Computed values

r2SCAN+SOC run on Na₃VS₃Se (R3m, #160) finished: computed lowest direct bandgap = 2.192 eV
HISS+SOC run on Li2CdI4 (Cmmm) finished: computed lowest direct bandgap = 3.257 eV